Computed values

| Crystal | System | Theory | Remark | Result |
|---|---|---|---|---|
| non-crystalline Al3O3N | one triplet O2 molecule, at one cell's bottleneck, in a ring of 5 Al and 5 O atoms, centred 1.22 Å from the nearest atom of the undisturbed glass, closest contact O to O 1.98 Å | rev-vdW-DF2 on r2SCAN+rVV10 geometries | not checked against measurements; a learned potential made the glass; bonds of the glass change; the search can miss sites where the gas takes an electron or reacts; for the intact gas, which may also react with the glass; the gas is partly an ion, which semilocal DFT favours; some of the gas's spin passes to the glass; a lower path may be missing | barrier to permeation (highest point of the easiest path through the glass, relative to the free gas) 5.07 eV; barrier to diffusion (highest point of the easiest path through the glass, relative to the lowest site) 3.86 eV |
| non-crystalline LaAlO3 | one Ar atom | r2SCAN+rVV10 | not checked against measurements; a learned potential made the glass; in some cells one of the path's saddles is unconfirmed, so the barrier may be too low | barrier to permeation (highest point of the easiest path through the glass, relative to the free gas, median over 5 cells) 3.28 eV; barrier to permeation with zero-point energy (highest point of the easiest path through the glass, relative to the free gas, median over 5 cells) 3.32 eV |
| amorphous SiOₓ with x = 1.5 (modelled as Si44O66) | one triplet O2 molecule, at one cell's bottleneck, in a ring of 7 Si and 7 O atoms, centred 2.32 Å from the nearest atom of the undisturbed glass, closest contact O to O 2.50 Å | PBE0-D3(BJ) on r2SCAN+rVV10 geometries | not checked against measurements; the glass is a bond-switching model; the search can miss sites where the gas takes an electron or reacts | barrier to permeation (highest point of the easiest path through the glass, relative to the free gas) 0.79 eV; barrier to diffusion (highest point of the easiest path through the glass, relative to the lowest site) 0.99 eV |
| non-crystalline SnO2 | one Ne atom, at one cell's bottleneck, in a ring of 4 Sn and 4 O atoms, centred 1.66 Å from the nearest atom of the undisturbed glass, closest contact Ne to O 2.08 Å | rev-vdW-DF2 on r2SCAN+rVV10 geometries | not checked against measurements; a learned potential made the glass; bonds of the glass change | barrier to permeation (highest point of the easiest path through the glass, relative to the free gas) 3.01 eV; barrier to diffusion (highest point of the easiest path through the glass, relative to the lowest site) 2.07 eV |
| non-crystalline La2Si2O7 | one Kr atom, at one cell's bottleneck, centred 1.75 Å from the nearest atom of the undisturbed glass, closest contact Kr to O 2.71 Å | PBE0-D3(BJ) on r2SCAN+rVV10 geometries | not checked against measurements; a learned potential made the glass; bonds of the glass change; what the saddle joins is unconfirmed; one of the path's saddles is unconfirmed, so the barrier may be too low; a lower path may be missing | barrier to permeation (highest point of the easiest path through the glass, relative to the free gas) 3.43 eV; barrier to diffusion (highest point of the easiest path through the glass, relative to the lowest site) 2.74 eV |
| non-crystalline Zr2Al2O7 | one Ne atom, at one cell's bottleneck, in a ring of 4 Al, 1 Zr and 5 O atoms, centred 0.91 Å from the nearest atom of the undisturbed glass, closest contact Ne to O 2.24 Å | rev-vdW-DF2 on r2SCAN+rVV10 geometries | not checked against measurements; a learned potential made the glass; bonds of the glass change | barrier to permeation (highest point of the easiest path through the glass, relative to the free gas) 3.38 eV; barrier to diffusion (highest point of the easiest path through the glass, relative to the lowest site) 3.06 eV |